The band of the Si-O stretch of OH bonded to Si (mixed with the motion of the slab's own bonds; the lower in wavenumber of 2 such; one mode per cell) at the reacting site after the step O-H* + O-HfI3* → (O)2HfI2* + HI (earlier: HfI4 binds at O-H and loses I as HI) on a-SiO2 (4.1 OH/nm²) (supercell cross-section 1.5 nm²) was studied in DFT (PBEsol) (remark: such values missed their lab check in r2SCAN+rVV10; one small patch, and a learned potential made the glass; the product may have lower forms), where its harmonic frequency ω equals 930 cm^-1.